DFT results

| formula | system | functional | remark | average polar displacement of Ti along a [Å] | polar displacement parallel to b averaged over titanium sites [Å] | c component of the average Ti polar displacement [Å] |
|---|---|---|---|---|---|---|
| Ce-doped rutile TiO2 (1 Ce replacing Ti in 8 formula units) | stress-free, space group P1, the ideal rutile cell's axes a ≤ b | DFT (LDA) | not checked against measurements; functionals disagree on how polar it is; undoped rutile TiO2 comes out much too soft; includes local shifts around the defects | 0.005 | 0.014 | 0.005 |